Compound & Space group & Case & Method & Remark & Result \\
\hline
lead(II,IV) oxide & Pbam & substitutional P impurity at the Pb site (site 1 of 2), 1/12 substitution & optB88-vdW & doubtful & total spin moment ms of the cell 0.331 Bohr magnetons; largest atomic spin magnetic moment 0.067 Bohr magnetons \\
CsTlCu2Cl4 & I222 & - & PET-OMAD-S+D3(BJ) (machine-learned potential) & doubtful: it relaxed to a cell whose proportions differ from the given one's by over 8% & volume 26.6 A^3/atom \\
Zr2TiS6 & - & neutral vacant S site (next to 1 Ti and 2 Zr) in a sheet, 27-atom simulation cell, with respect to the elemental phases & SevenNet-l3i5 (machine-learned potential) & - & E_f 1.72 eV \\
PdGeSe3 & C2/m & - & mTASK & - & hole effective mass mh* harmonically averaged over directions 1.199 m₀; median energy of optical transitions 4.615 eV \\
ZrIr2In & P4/mmm & - & HSE06 & - & near-Fermi-level density of states (DOS, window half-width ≈ 0.4 eV) 0.261 states/eV per atom \\
Mo3Ni & Pm-3n & neutral vacant Mo site, supercell of 32 atoms, under molybdenum-rich conditions & r²SCAN+SOC & - & E_f 2.69 eV \\
Y2IrPt3Al4 & P-4m2 & substitutional Sn impurity at the Al site (site 1 of 3), 1/16 substitution & PBEsol & - & energy of substitution 0.74 eV \\
Cs3CoH6 & Fm-3m & - & PBEsol & - & arithmetic mean of the Voigt and Reuss shear moduli 13.57 GPa; polycrystalline Young's modulus (Hill) 34.18 GPa; elastic constant C11 45.04 GPa; elastic constant C12 13.08 GPa; elastic constant C44 12.16 GPa \\
GaAl3N3Sb & - & neutral Sb vacancy in a sheet, 32-atom cell, from the pure elements & TM & doubtful: it includes the strain energy of another functional's geometry & E_f 0.59 eV \\
RbSb2(110) surface & C2/m & 4.0-Å-thick slab & HISS & doubtful: the k-mesh, or the interpolation on it, may be too coarse & electron affinity (EA) 3.35 eV \\
MgNi5As2 & C2/m & - & HSE06 & - & theoretical bandgap 0.00 eV \\
K2N2Cl & C2/m & (010) surface, 6.3 Å film & HSE06 & - & theoretical bandgap 0.00 eV \\
Ti6TaAlC4 & P-6m2 & neutral Ti-on-Ta antisite, 48-atom cell, from the pure elements & vdW-DF-C09 & doubtful: it includes the strain energy of another functional's geometry & E_f -0.10 eV \\
PbSbO2I(100) surface & Cmcm & 11.5-Å-thick slab & HSE06 & - & mean distance to the closest neighbouring atom 2.351 Å; extent of the slab's atomic coordinates along the surface normal 11.85 Å; minimum nearest-neighbour distance 1.953 Å \\
H2MnP2O7 & C2/c & substitutional As impurity at the P site, 1/8 substitution & r²SCAN+rVV10 & doubtful: it includes the strain energy of another functional's geometry & energy of substitution 3.97 eV \\
GaAl2N2As & P3m1 & substitutional Cd impurity at the Al site (site 3 of 4), 1/16 substitution & PBEsol & - & near-Fermi-level density of states (DOS, window half-width ≈ 0.4 eV) 0.097 states/eV per atom \\